At the HSE06@PBE level, rhombohedral LuInAl2O6 (R3, no. 146) shows a calculated band gap of 4.78 eV. In the lab, the (110) surface of GaP (F-43m) shows a surface energy of 1.9 J/m² (zinc-blende, (110) face). At the LDA level, the (110) surface plane of GaP (film 21.1 angstroms in thickness) (remark: doubtful: it includes the strain energy of another functional's geometry) shows a surface energy γ of 1.01 J/m². According to PBEsol, rhombohedral MnIr3Si4 (R3, no. 146) has a cell parameter a of 6.626 Å, a cell length c of 8.050 Å, a D_calc of 12.11 g/cm^3, a ⟨d_NN⟩ of 2.434 Å and an average distance from Mn to its 13 nearest neighbors of 2.665 Å. According to PBE, the (010) surface plane of demicheleite-(I) (BiSI) (film 8.3 angstroms in thickness) (remark: doubtful: it includes the strain energy of another functional's geometry) has a surface energy γ of 0.32 J/m². According to LDA, FeS (P4/nmm) has an electronic density of states near the Fermi level (within about 0.2 eV) of 0.547 states/eV per atom and an average Fermi velocity of 3.001 10⁵ m/s. According to r²SCAN, Cu_Ni in monoclinic PdNiGeSi (P2_1, no. 4) (1 out of 8) has a substitution energy of 0.94 eV. According to SevenNet-0+D3(BJ) (machine-learned potential), monoclinic Cd3Ga2SnO8 (Cm, no. 8) has an E_f of -1.53 eV atom⁻¹. According to HSE06@PBE, the (001) surface plane of monoclinic Cd2P3Cl (C2/c, no. 15) (film 11.3 angstroms in thickness) has a calculated minimum direct energy gap of 0.539 eV. According to PBE+D3(BJ), ZrV2O6H2 (P-3m1) (remark: doubtful) has an orientationally averaged effective hole mass (harmonic average) of 2.358 m_0. At the r²SCAN level, the (100) surface plane of tetragonal ordered In0.8Ga0.2Bi (I-4m2, no. 119) (film 7.2 angstroms in thickness) shows an IP of 4.29 eV. According to PET-MAD-S 1.6 (machine-learned potential), orthorhombic PtZnGa8 (C222, no. 21) has a Hill-averaged shear modulus G_H of 15.71 GPa, a VRH-averaged elastic modulus E of 43.88 GPa, a VRH Poisson's ratio of 0.397, a longitudinal acoustic velocity (polycrystalline average) of 3.537 km/s, a polycrystalline shear wave velocity of 1.462 km/s and an elastic Debye temperature θ_D of 186.3 K. At the LDA level, a (001)-oriented film of Ag (t ≈ 8 Å, outermost Ag atoms replaced with Pt) (remark: doubtful) shows an electronic density of states near the Fermi level (within about 0.2 eV) of 0.906 states/eV per atom. In experiments on bulk SiO2 (phase not stated), the band gap is 9.0 eV (indirect). At the LDA level, the (100) surface of SiO2 (I41/amd) (7.0 Å film) shows a calculated band gap of 4.43 eV. At the PBE level, Va_Ga[0] in rhombohedral ordered In0.5Ga0.5AlO3 (R3, no. 146) (supercell size: 40 atoms, reference: pure elements) shows a formation energy E_f of 8.23 eV. When bulk Ag3Sn (Pmmn) is measured, the band gap is 0 eV (a metal, no gap). According to PBE+D3, the (100) surface plane of ε-Ag3Sn (Pmmn, no. 59) (film 9.5 angstroms in thickness) has a calculated band gap of 0.00 eV. At the LDA level, an isolated sheet of hexagonal Ni2SbTe2 (P6_3/mmc, no. 194) (3 monolayers) shows an electronic density of states near the Fermi level (within about 0.2 eV) of 0.535 states/eV per atom. At the PBE level, P_C in orthorhombic Si2CGe (Pmn2_1, no. 31) (12.5% P doping) shows an electronic density of states near the Fermi level (within about 0.4 eV) of 0.106 states/eV per atom. According to r²SCAN+rVV10, monoclinic Pb3Sn3S3TeSe2 (Cm, no. 8) has a mixing energy relative to PbSnSSe and PbSnSTe in the R3m structure of 5.311 meV per atom. At the r²SCAN+rVV10 level, Mo substituting for Cr in C15 NbCr2 (Fd-3m) (1 in 16) (remark: doubtful: it includes the strain energy of another functional's geometry) shows a substitution energy of 0.12 eV. According to PBE, the (001) surface plane of MnP-type PdSi (film 12.2 angstroms in thickness) has an electronic density of states near the Fermi level (within about 0.2 eV) of 0.397 states/eV per atom. According to PBEsol, the (11-20) surface plane of rhombohedral PdNi (R-3m, no. 166) (film 5.4 angstroms in thickness) has an E_vac − E_F of 4.55 eV. At the rev-vdW-DF2+U level, the (11-20) surface plane of rhombohedral ordered Cd0.5Zn0.5Se0.5Te0.5 (R3m, no. 160) (film 8.6 angstroms in thickness) (remark: doubtful: it includes the strain energy of another functional's geometry) shows a surface energy γ of 0.40 J/m². According to PBEsol, monoclinic ordered In0.875Ga0.125As (Pm, no. 6) has a calculated HOMO-LUMO gap of 0.017 eV. According to RPBE, the (10-10) surface plane of D019 MoCo3 (film 8.8 angstroms in thickness) has an electronic density of states near the Fermi level (within about 0.2 eV) of 0.914 states/eV per atom, a spin polarization ratio near the Fermi energy of -42.54 % and a largest atomic spin magnetic moment of 1.517 Bohr magnetons.